We ran PBEsol on GeSSe (I212121, No. 24) and found that its lowest ω_opt(Γ) (< 0 if imaginary) is 47.75 cm^-1, its mean high-frequency relative permittivity is 7.089, its average lattice thermal conductivity at 300 K is 2.415 W m⁻¹ K⁻¹, its Tr(κL)/3 at 300 K with zero isotopic mass variance is 2.473 W m⁻¹ K⁻¹ and its mean long-wavelength refractive index is 2.663.
We ran r2SCAN on rock-salt ScS (Fm-3m, No. 225) (uniaxially strained by +3.6% along [110], zero transverse strain) and found that its lowest ω_opt(Γ) (< 0 if imaginary) is 278.3 cm^-1.
We ran r2SCAN on orthorhombic AgAlO2 and found that its lowest ω_opt(Γ) (< 0 if imaginary) is 48.94 cm^-1.
When NbAu4 (I4/m, No. 87) (under uniaxial strain of -0.8% in the [001] direction) is calculated with r2SCAN, the lowest ω_opt(Γ) (< 0 if imaginary) is 76.26 cm^-1.
We ran HSE03 on Sc2Te (P4/nmm, No. 129) (remark: doubtful: it relaxed to a cell whose proportions differ from the given one's by over 8%) and found that its lowest ω_opt(Γ) (< 0 if imaginary) is 56.84 cm^-1.
We ran r2SCAN on Au2AgZn (P4/mmm, No. 123) and found that its lowest ω_opt(Γ) (< 0 if imaginary) is 58.50 cm^-1.
When CrSn2 (I4/mmm, No. 139) is calculated with r2SCAN, the lowest ω_opt(Γ) (< 0 if imaginary) is 136.3 cm^-1.
When Al6PAs5 (P-4m2, No. 115) (at 1 gigapascals) is calculated with PBEsol, the lowest ω_opt(Γ) (< 0 if imaginary) is 63.99 cm^-1, the average lattice thermal conductivity at 300 K is 42.72 W m⁻¹ K⁻¹, the phonon thermal conductivity κph in the plane normal to c at 300 K is 47.60 W m⁻¹ K⁻¹, the c-axis lattice thermal conductivity at 300 K is 32.96 W m⁻¹ K⁻¹ and the Tr(κL)/3 at 300 K with zero isotopic mass variance is 42.72 W m⁻¹ K⁻¹.